As measured, NiSi2 (Fm-3m) has a work function of 5.03 eV.
Task: estimate the RPBE//rev-vdW-DF2 result for the (100) surface of NiSi2 [Fm-3m] (outer planes as cut: Ni/Si2/Ni/Si2 at depths of 0.0/1.4/2.7/4.1 Å) (remark: not checked against measurements).
Answer: work function 4.04 eV

Task: estimate the LAK on r²SCAN geometries result for an O atom (bonded to 1 In, 2 Ga and 1 Zn; 3.91 Å from the defect) at an O vacancy (charge 0; the missing O was bonded to 2 In and 1 Zn; nearest metals In at 1.6 Å, In at 1.9 Å, Zn at 3.4 Å, Zn at 3.4 Å and Zn at 3.5 Å) in underdense amorphous InGaZnO₄ of density 5.53 g/cm³ (remark: such values missed their lab check; a learned potential made the glass).
Answer: oxygen-17 quadrupolar coupling C_Q 3.43 MHz

Q: What does RPBE//rev-vdW-DF2 give for the reaction CH3CH(CH3)NCH* → CH3C(CH3)NCH* + H* on Ni/Si-terminated NiSi(111) (remark: not checked against measurements)?
A: The reaction energy relative to isolated adsorbed species, without coadsorbate interactions is -0.15 eV.

Q: What does r²SCAN-D4//ωB97X-D3(BJ) give for gaseous Cr(acac)2 (name: bis(acetylacetonato)chromium) (remark: not checked against measurements)?
A: The vertical ionization potential is 6.84 eV, the IP_ad is 6.16 eV, the EA_adiab is 0.48 eV and the vertical photodetachment energy of the anion is 0.67 eV.

Task: estimate the rev-vdW-DF2 result for bond scission in CCHC* to give CHC* and a carbon adatom on Ru(0001) with a pre-existing oxygen adlayer of 3.9 atoms per nm² (1.02 nm² cell) (remark: not checked against measurements).
Answer: reaction energy relative to isolated adsorbed species, without coadsorbate interactions 0.49 eV

Q: What does RPBE//r²SCAN+rVV10 give for the reaction Si-H* + SiH4 → Si-SiH3* + H2 (ligand exchange on a hydrogen-ended surface) on dimerized silicon (100)-(2×1) with one Si–H bond per dimer atom (1.18 nm² cell) (remark: not checked against measurements)?
A: The activation energy from the adsorbed state is 2.51 eV, the ΔETS (vs. separated reactants) is 2.69 eV, the reverse barrier height measured from the adsorbed product state is 2.61 eV and the overall barrier for reaction and desorption, taken as the largest uphill energy difference from any earlier to any later state is 2.69 eV.

Q: What does r²SCAN + one-dimensional multiphonon theory with HSE06 coupling give for Cr on Si's site in alpha-quartz SiO2 [P3221] (net spin 1 μB at charge +1 and 2 μB at charge 0) (remark: from an extrapolated curve; depends on where the coupling is taken; such values missed their lab check badly, and real capture can be far faster)?
A: The hole capture cross section by direct multiphonon emission at 300 K for the defect in charge state 0 is 6.1e-16 cm².

Q: What does transition-state theory on rev-vdW-DF2//r²SCAN+rVV10 give for the reaction Pt(MeCp)Me3 → C9H15Pt* + H* (dissociative adsorption) on unpassivated Ir(111) surface (1.02 nm² cell) (remark: r2SCAN+rVV10 missed its lab check on barriers)?
A: The log10 of the rate coefficient in s⁻¹ for crossing the barrier out of the adsorbed state at 100 °C is 5.8, the log10 of the rate coefficient in s⁻¹ for crossing the barrier out of the adsorbed state at 200 °C is 7.3, the log10 of the rate coefficient in s⁻¹ for crossing the barrier out of the adsorbed state at 300 °C is 8.2 and the log10 of the rate coefficient in s⁻¹ for crossing the barrier out of the adsorbed state at 400 °C is 8.9.

Task: estimate the transition-state theory on optB88-vdW//r²SCAN+rVV10 result for (cyclopentadienyl)tris(dimethylamido)hafnium adsorbed on a full inhibitor layer of butanoic acid (bound by nPrCOOH → C4H7O* + O* + ½ H2; 4.0 per nm²), less one molecule per cell, on bare W(110) slab (1.48 nm² cell) (remark: not checked against measurements; with estimated vibrations).
Answer: Arrhenius parameter Ea of molecular desorption at 250 °C 1.65 eV, log10 k_des (k_des in s⁻¹) for desorption of the intact molecule at 150 °C 4.3, log10 k_des (k_des in s⁻¹) for desorption of the intact molecule at 250 °C 8.1 and log10 k_des (k_des in s⁻¹) for desorption of the intact molecule at 350 °C 10.6

Task: estimate the a collision-limit estimate on r²SCAN-D4//PBE0-D3(BJ) result for the gas-phase reaction Ir(acac)(cod) → Ir(acac) + cod (acac: acetylacetonato, cod: 1,5-cyclooctadiene) (remark: not checked against measurements).
Answer: upper limit of log10 k∞ (k∞ in s⁻¹) at 200 °C -33.7, upper limit of log10 k∞ (k∞ in s⁻¹) at 300 °C -24.2 and upper limit of log10 k∞ (k∞ in s⁻¹) at 400 °C -17.5

Q: What does RPBE on rescaled PBEsol geometries give for a freestanding [110]-oriented nanowire, 0.64 nm in diameter, of platinum [Fm3̄m, no. 225] (6 atoms per repeat)?
A: The largest local magnetic moment on any atom is 0.46 Bohr magnetons, the minimum local magnetic moment (negative if antiparallel to the largest) is 0.40 Bohr magnetons and the signed sum of atomic magnetic moments in the 6-atom cell is 2.64 Bohr magnetons.

Task: estimate the r²SCAN+rVV10 result for a single W adatom on 2% biaxially tensile-strained freestanding monolayer 2H-WS₂ (remark: the same atoms are lower as another defect; such values missed their lab check).
Answer: transition level ε(+/0) measured from the VBM 0.20 eV, transition level ε(+/0) measured down from the CBM 1.28 eV, (+1/0) charge transition level relative to the vacuum level -5.62 eV, transition level ε(0/-) measured from the VBM 1.55 eV, transition level ε(0/-) measured down from the CBM -0.08 eV and (0/-1) charge transition level relative to the vacuum level -4.27 eV

Q: What does harmonic transition-state theory on optB88-vdW//rev-vdW-DF2 give for the reaction Ti(CH3)Cl3* → Ti(CH2)Cl3* + H* on N/Ti-terminated TiN(100) (remark: the same calculation in rev-vdW-DF2 missed its lab check on barriers)?
A: The log10 k_fwd (s⁻¹) at 200 °C is -1.6, the log10 k_fwd (s⁻¹) at 300 °C is 0.9, the log10 k_fwd (s⁻¹) at 400 °C is 2.6, the common logarithm of the rate constant of the back reaction in s⁻¹ per site, at 300 °C and unit coverages is 8.0 and the log10 of the reactive sticking coefficient at 300 °C is 0.0.

Q: What does transition-state theory on r²SCAN+rVV10 give for the reaction [C4H7O]* + Mo(NtBu)2(NMe2)2 → NMe2* + [C4H7O]Mo(NtBu)2(NMe2)* (Mo(NtBu)2(NMe2)2 = bis(tert-butylimido)bis(dimethylamido)molybdenum) at a full inhibitor layer of butanal (bound by butanal → C4H7O* + ½ H2; 5.9 per nm²) on bare Mo(110) slab (1.54 nm² cell, gas at 10 Pa) (remark: not checked against measurements; a structure isn't fully relaxed; from a constrained structure, not a true saddle; the final products' energy is unknown; with estimated vibrations)?
A: The log10 of the site-normalised net rate (s⁻¹) at 150 °C, parallel reactions not considered is -71.2, the log10 of the site-normalised net rate (s⁻¹) at 250 °C, parallel reactions not considered is -58.8 and the log10 of the site-normalised net rate (s⁻¹) at 350 °C, parallel reactions not considered is -50.4.

Q: What does optB88-vdW//rev-vdW-DF2 give for NH adsorbed on Al-terminated γ-TiAl(110) (1.37 nm² cell) (remark: not checked against measurements; the surface itself rearranges)?
A: The mean reaction energy per adsorbate for forming the adlayer from NH₃(g) and H₂(g), at 13.1 nm⁻² is -0.99 eV and the mean reaction energy per adsorbate for forming the adlayer from NH₃(g) and H₂(g), at 17.5 nm⁻² is -0.86 eV.

Task: estimate the DD-r²SCAN result for hafnium-site tungsten in baddeleyite-type hafnium dioxide (in its lowest form at each charge) (remark: not checked against measurements).
Answer: relaxation volume (charge state +2, electron reservoir at the VBM) -6.4 Å³, defect relaxation volume in charge state +2 at EF = E_CBM -3.9 Å³, dΔE_f/dε for (001) in-plane biaxial strain (positive in tension), q = +2, εF = 0 at the VBM 154 meV/% and slope of defect formation energy vs. tensile strain, uniaxial stress along [100], charge +2, Fermi level at the valence band edge 116 meV/%

Task: estimate the r²SCAN+rVV10 result for wurtzite Al₀.₆₇Sc₀.₃₃N doped with 16.7% La on the cation sites ((0001) film at -2% biaxial strain, one quasi-random Al24Sc16La8N48 cell, lowest unconstrained path found for polarization reversal in 48 formula units) (remark: not checked against measurements).
Answer: energy barrier to polarisation reversal, ΔEb 37.6 meV per formula unit

Task: estimate the CCSD(T)//PBE0-D3(BJ) result for the gas-phase reaction NbF5(py) → NbF5 + pyridine (py: pyridine) (remark: not checked against measurements).
Answer: bond dissociation enthalpy at 298 K 134.7 kJ mol⁻¹

Task: estimate the r²SCAN+rVV10 result for BiMe3 adsorbed on hydroxylated α-Al2O3(0001), with 15.3 bridging OH per nm² (coverage 0.73 per nm², intact).
Answer: shortest non-bonded adsorbate Bi to surface O distance 3.24 Å and largest Bi-C bond length change, adsorbed minus free molecule 0.014 Å

Task: estimate the transition-state theory on r²SCAN+rVV10 (no better than guessing on published processes) result for the initial uptake of tricarbonyl(trimethylenemethane)ruthenium with no inhibitor on TiSi₂(001) (C54, bare) vs. SiO₂ (amorphous, 4.1 OH/nm²) (precursor at 10 Pa) (remark: this method missed its lab check on sticking probabilities; first steps on ideal surfaces, not a film's selectivity; one patch of a glass that a learned potential made; the limits are for a further step that takes 1 s or no time; the reference surface relaxed to a lower form; the slab has a lower form; this approach missed its lab check on selectivity; uptake on TiSi2(001) may be too high).
Answer: lower bound on log₁₀(r_TiSi₂(001)/r_SiO₂) at 250 °C 7.3, lower bound on log₁₀(r_TiSi₂(001)/r_SiO₂) at 350 °C 7.0, upper limit of the base-10 logarithm of the uptake rate on TiSi₂(001) relative to SiO₂ at 250 °C 8.8 and upper limit of the base-10 logarithm of the uptake rate on TiSi₂(001) relative to SiO₂ at 350 °C 10.3

Q: What does DFT-r2SCAN give for shear displacement of 1/2[11̄1] across the (110) slip plane in vanadium metal [Im3̄m, no. 229] (under 3% tensile strain along the plane's normal, counting the work against that constant stress) (remark: not checked against measurements)?
A: The unstable SFE with out-of-plane relaxation only is 630 mJ/m², the u_max/u_slip on the γ-line, with relaxation only perpendicular to the slip plane is 0.5 and the maximum restoring stress, relaxation along the plane normal only is 7.47 GPa.

Q: What does r²SCAN+rVV10 give for the SiF₂/RuAl(110) adsorption system with a bare substrate (coverage 1.00 per nm², intact) (remark: this method missed its lab check)?
A: The adsorption energy, negative when adsorption is favourable is -3.46 eV.

Q: What does DD-RSH-CAM give for silicon-site rhenium in zinc blende Ge₀.₅Si₀.₅?
A: The lowest value of q among the stable charge states is -1 e.

Task: estimate the PBE0-D3(BJ)//ωB97X-D3(BJ) result for the gas-phase dissociative electron attachment e⁻ + Si(NMe2)2(NEtMe) → Si(NMe2)(NEtMe) + NMe2⁻ (remark: not checked against measurements).
Answer: 0 K thermochemical limit for the reaction 1.62 eV